Calculated properties

Crystal & Symmetry & System & Method & Result \\
\hline
cubic SnSc$_{3}$ & #221 & - & r2SCAN meta-GGA & average DOS within approximately ±0.2 eV of the Fermi level 2.036 states/eV per atom; ⟨v$_{F}$⟩ 1.929 10⁵ m/s; G$_{H}$ 29.78 GPa; Young's modulus (Voigt–Reuss–Hill average) 77.85 GPa; C$_{11}$ 91.92 GPa; C$_{12}$ 55.00 GPa \\
monoclinic FeAgBr$_{2}$I$_{2}$ & #5 & - & HSE06 hybrid DFT & average volume per atom 40.4 A^3/atom \\
cubic Sc$_{6}$Mg$_{2}$O & #225 & 4.5 GPa & r2SCAN meta-GGA & average DOS within approximately ±0.2 eV of the Fermi level 0.887 states/eV per atom \\
tetragonal SnInAu & #99 & 4 GPa & r2SCAN meta-GGA & average DOS within approximately ±0.2 eV of the Fermi level 0.391 states/eV per atom \\